DFT results

| crystal | space group | system | theory | remark | result | observed |
|---|---|---|---|---|---|---|
| γ-TiH | P42/mmc | - | r²SCAN | - | volume 9.9 Å³ per atom | - |
| Li3VF6 | Pna21 | - | r²SCAN+U | the magnetic order is undecided | net magnetic moment 0.20 μB per atom | - |
| V2RuPt | Cmmm, no. 65 | - | r²SCAN | - | formation energy -0.46 eV per atom | - |
| Sr2AuSb (321) surface | Fm-3m, no. 225 | - | r²SCAN+rVV10 | - | surface energy 0.74 J/m² | - |
| LiV3O6 | R3 | - | r²SCAN | - | bulk modulus 169 GPa | - |
| BiMg2InO6 | R3, no. 146 | - | r²SCAN | - | bulk modulus 147 GPa | - |
| MnGa2F6 | C2/c | (010) surface | r²SCAN+U | - | surface energy 0.39 J/m² | - |
| La2NiCu3 | Imm2, no. 44 | - | r²SCAN | - | density 7.21 g/cm³; energy above competing phases 10 meV/atom; cohesive energy 4.24 eV/atom; states at Fermi level 0.76 per eV per atom | - |
| RbLiHgS2 | I-4m2, no. 119 | - | r²SCAN | - | electronic permittivity by r2SCAN 4.95 | - |
| SrIr2GaSi (103) surface | P4/nmm, no. 129 | - | r²SCAN | - | work function 3.78 eV | - |
| MgNiGe2O6 | C2/c, no. 15 | - | r²SCAN+U | - | shear modulus 71 GPa; Young's modulus 182 GPa | - |
| CoOF | Pmn21 | - | r²SCAN+U | - | density 4.97 g/cm³; energy above competing phases 90 meV/atom | - |
| Mn2Ni5Ge | P4/mmm, no. 123 | - | r²SCAN | - | largest atomic moment 3.60 μB; magnetisation 0.04 T; size of the spin polarisation at Fermi level 16 %; lead of parallel spins over the best other order -156 meV per magnetic atom | - |
| Ho2Ta2C3 | C2/m, no. 12 | - | PBEsol+DMFT at 600 K with a fixed double counting | 4f levels left out | magnetic ions' share of the states at the poorer edge of the gap by DMFT, taken as 0 if there is no gap or a wide band sets it 0.00 % | - |
| MgIn2GeN4 | I-42m, no. 121 | - | r²SCAN | - | volume 13.6 Å³ per atom | - |
| YAl3N4 | P-43m | - | r²SCAN | - | volume 12.2 Å³ per atom | - |
| B20 RhSi | P213, no. 198 | - | r²SCAN | - | formation energy -0.81 eV per atom | formation enthalpy -122.17 kJ/mol |
| ZrFe4Al8 | I4/mmm, no. 139 | - | r²SCAN | - | largest atomic moment 1.89 μB; magnetisation 0.40 T; size of the spin polarisation at Fermi level 8 %; lead of parallel spins over the best other order 14 meV per magnetic atom | - |
| X2-Sc2SiO5 | C2/c | - | r²SCAN | - | net magnetic moment 0.00 μB per atom | - |
| Ba3CrO6 | Cmc21, no. 36 | - | r²SCAN | - | net magnetic moment 0.00 μB per atom | - |
| Tl2VF6 | I4/mmm | - | r²SCAN | - | density 6.16 g/cm³; energy above competing phases 14 meV/atom; cohesive energy 4.24 eV/atom | - |
| Li2BeI4 (121) surface | I-4, no. 82 | - | r²SCAN+rVV10 | - | surface energy 0.27 J/m² | - |
| Fe8Ge | I4/mmm, no. 139 | - | r²SCAN | - | largest atomic moment 2.82 μB; magnetisation 2.28 T; size of the spin polarisation at Fermi level 51 %; lead of parallel spins over the best other order 87 meV per magnetic atom | - |
| Fe3Co4Ge2 | P-3m1 | - | r²SCAN+DMFT at 600 K with a fixed double counting | - | magnetic ions' share of the states at the poorer edge of the gap by DMFT, taken as 0 if there is no gap or a wide band sets it 0.00 %; mean lasting moment of the Fe atoms by DMFT 2.34 μB | - |